First-principles data

Task: estimate the r2SCAN on HSE06 geometries result for O-site Cl next to Zr-site Ga in monoclinic ZrO₂ (charge state -1, total spin 1/2, O site with CN = 3 (avg. O–Zr 2.09 Å), point group ≈ C1) (remark: this charge is never the stable one).
Answer: sum of Cl atomic spin populations 0.01 electrons, sum of Ga atomic spin populations 0.00 electrons, sum of O atomic spin populations 0.29 electrons and sum of Zr atomic spin populations 0.70 electrons